{"compound": "MgPo", "space_group": "F-43m", "method": "r2SCAN", "theoretical density [g/cc]": 5.253, "average distance from each atom to its closest neighbor [Å]": 2.882, "unit-cell parameter a [Å]": 6.657, "average nearest-neighbor distance at the 4-coordinate Mg site [Å]": 2.882, "experiment": "MgPo (NiAs type, P63/mmc): density 6.7 g/cm³ (calculated from lattice parameters)"}
{"compound": "Sr2Fe2Ti4O13", "space_group": "C2/m, no. 12", "method": "PBE+U", "E_form [eV atom⁻¹]": -3.08}
{"compound": "GeAsSe", "space_group": "Pnna", "system": "+1.5% uniaxial strain along [100]", "method": "r2SCAN+D3(BJ)", "strain-induced change in total energy [meV/atom]": 0.892, "uniaxial stress (+ tensile, − compressive) [GPa]": 0.742}
{"compound": "Mn2CrGa3", "space_group": "P4/mmm", "method": "PET-OMat-S (machine-learned potential)", "remark": "not the ground state", "C44 [GPa]": 83.51, "highest Gamma-point phonon wavenumber of the calculated cell [cm⁻¹]": 259.1, "ν_H": 0.243, "longitudinal acoustic velocity (polycrystalline average) [km s⁻¹]": 4.752, "shear sound speed (polycrystalline) [km s⁻¹]": 2.771, "θ_D^el [K]": 383.5}
{"compound": "Ag13In3", "space_group": "Amm2, no. 38", "system": "uniaxial ε_[100] = +2%, ε_⊥ = 0", "method": "BEEF-vdW", "density of electronic states g(E) within roughly 0.4 eV on either side of the Fermi level [states/eV per atom]": 0.315, "strain-induced change in total energy [meV/atom]": 1.989, "uniaxial stress (+ tensile, − compressive) [GPa]": 1.523}
{"compound": "omega-phase Ti", "system": "under uniaxial strain of -0.5% in the [0001] direction", "method": "HSE06", "calculated band gap [eV]": 0.00, "experiment": "unstrained Ti (hexagonal): band gap 0 eV (a metal, no gap)"}
{"compound": "CaY2GaO", "space_group": "P4/mmm", "method": "MACE-MPA-0 (machine-learned potential)", "C44 [GPa]": 51.38, "ν_H": 0.235, "longitudinal acoustic velocity (polycrystalline average) [km s⁻¹]": 5.355, "shear sound speed (polycrystalline) [km s⁻¹]": 3.151, "θ_D^el [K]": 375.9}
{"compound": "Ge2ZrSnO6", "space_group": "Pm, no. 6", "method": "PBEsol", "electron effective mass [m0]": 1.41}